First-principles data

Calculations on the band of the O-H stretch of OH bonded to Ga (2 modes per cell) at the reacting site before the step Ga-O-H* + HfCl4 → Ga-O-HfCl3* + HCl (earlier: GaMe3 binds at O-H and loses Me as CH4, then H2O replaces the grafted group's Me with OH, releasing CH4 (twice)) on α-cristobalite SiO2(101) with 4.9 single silanols per nm² (1.6 nm² cell) with PBEsol (remark: not checked against measurements; another conformer than in r2SCAN+rVV10; rough, from few k-points) yield an in-plane IR intensity per cell (x + y) of 88 km/mol.
Calculations on an ordered monolayer of the sulfonic acid C6H6O3S (R-SO3H → RSO3* + ½ H2, R = phenyl) on Co(0001) (clean surface) (4.76 molecules per nm², 2 per cell) with rev-vdW-DF2 yield an avg. no. of bonds to substrate of 3 per molecule and an average O–Co bond length (molecule–surface) of 2.13 Å.
Calculations on a Zn atom (bonded to 4 O; 3.64 Å from the defect) at an O vacancy with one H 2.8 Å away (charge -1; as H on metal; the missing O was bonded to 3 In; the metals nearest to the vacant site are In at 1.6 Å, In at 1.8 Å, In at 2.3 Å, In at 3.2 Å and Ga at 3.6 Å) in a-In–Ga–Zn–O with cation ratio In:Ga:Zn = 3:1:1 with r2SCAN (remark: not checked against measurements; a learned potential made the glass; it may ionize in a larger cell; metals trap two of the electrons, and in HSE06 such forms are almost never as stable as charge +1; without the cell's charged background, about 0.2 eV higher per unit of positive charge; with the core hole its sign may differ) yield an initial-state contribution to the Zn 1s binding energy shift from the average over Zn atoms in the defect-free film of 0.21 eV and a ΔEB(Zn 1s, initial state) with respect to the same site in the defect-free cell of -0.06 eV.
With ωB97M-V/C-PCM//B3LYP-D4, we obtain for the aqueous cleavage of the Si-O bond of Si(OH)-O at a corner of the cage Si4O6, whose other corners bear H (a cluster model of SiO2) by water (helped by H3PO4) (3 further explicit waters, etchant at 1 mol/L, associative path) (remark: this method missed its lab check) a Gibbs energy of activation at 25 °C taken as the largest increase from the reactants or any preceding minimum of 69.7 kJ mol⁻¹ and a log10 of the per-bond transition state theory rate in s⁻¹ at 25 °C in 1 M etchant of 0.6.
With r2SCAN, we obtain for P at the N position paired with the N self-interstitial in wurtzite GaN [No. 186] (charge -1, C1 symmetry, atom: the defect's P, with 1 N and 3 Ga as neighbours) a highest local vibrational mode (LVM) frequency with only this atom allowed to move of 557 cm-1, an Einstein-oscillator wavenumber ν̃_E for one atom vibrating along its second-stiffest axis in an otherwise rigid lattice of 508 cm-1 and a single-atom vibrational frequency in the softest direction with all other atoms frozen of 270 cm-1.
With optB88-vdW on rev-vdW-DF2 geometries, we obtain for an ordered monolayer of the carboxylic acid C12H22O2 (R-COOH → RCOO* + ½ H2, R = undec-10-enyl) on clean RuAl(110) surface (3.99 molecules per nm², 1 per cell) (remark: not checked against measurements; r2SCAN+rVV10's magnetism here may be an artefact) a ΔE_rxn per molecule (vs uncoated surface + gas, negative if favourable) of -2.64 eV.
Calculations on O at the P position paired with O at the P position in zinc-blende InP (charge 0, C2v symmetry, local vibrational mode: the 3rd highest of 5, shared by the defect's O and O) with r2SCAN (remark: less sure, as it changed much with one k-point) yield a kinetic energy distribution (KED) fraction for one of the two O atoms in the defect of 0.47, a fraction of the mode's kinetic energy on the other of the two defect O atoms of 0.38 and a displacement angle θ relative to ⟨110⟩ (one O of the two in the defect) of 0 °.
Calculations on gaseous Zr(NH2)3(NMe2) (name: triamido(dimethylamido)zirconium) with binary-encounter-Bethe (BEB) theory on G0W0 levels//ωB97X-D3(BJ) (remark: not checked against measurements) yield a total electron-impact ionization cross section at 10 eV of 0.666 Å², a total electron-impact ionization cross section at 12 eV of 1.98 Å², a total electron-impact ionization cross section at 15 eV of 4.61 Å², a total electron-impact ionization cross section at 20 eV of 9.64 Å², a total electron-impact ionization cross section at 30 eV of 16.4 Å² and a total electron-impact ionization cross section at 50 eV of 21.9 Å².
With HSE06, we obtain for a C vacancy with added 2 H near the interface of nitrided SiO2 on the polar faces of 4H-SiC (3.8 Å into the 4H-SiC from interface 1, the Si face, (0001), of 4H-SiC against nitrided SiO2) (remark: one site in one model) a net spin magnetic moment in charge state +1 of 1 μB and a highest Hirshfeld atomic spin density, on Si, q = +1 of 0.21 μB.
Calculations on Al-site Sb in the core of the 30° Al-core Shockley partial in AlSb [No. 216] (Burgers vector 1/6⟨112⟩, line along ⟨110⟩, glide plane (111), core structure: glide set, with its core atoms paired along the line, one defect per 17.5 Å of line) with r2SCAN yield a dNN(Sb) at the dislocation core, q = +1 of 2.77 Å, a Löwdin Q(Sb), core site, charge state +1 of 0.12 e, a m_Hirshfeld(Sb) at the dislocation core, q = +1 of 0.16 μB, a distance from the dislocation core center to the most stable site, q = +1 of 0.5 Å and a percentage excess in Voronoi volume, in the pristine core, at its preferred site in charge state +1 of -2.9 %.
With ωB97M-V//ωB97X-D3(BJ), we obtain for the gas-phase dissociative electron attachment e⁻ + SbCl2(NEt2) → SbCl2 + NEt2⁻ (remark: not checked against measurements) a minimum energy thermochemically required for the reaction at 0 K of 1.69 eV.
Calculations on the conversion of adsorbed 1,5-cyclooctadiene into cyclo[CH2CH2CHCHCH2CHCHCH]* and H* on Rh(100) (cod: 1,5-cyclooctadiene) with rev-vdW-DF2 (remark: this method missed its lab check) yield a barrier height from the adsorbed reactant to the transition state of 0.13 eV and an ETS − E(gas-phase reactant) of -2.23 eV.